Computed values

Crystal	System	Method	Work function [eV]
intermetallic LaCo2Zn5	film, in (010) orientation,, about 7 Å thick (on the ordered crystal's own axes), with Cd for the outermost Zn	hybrid DFT (HSE06)	3.72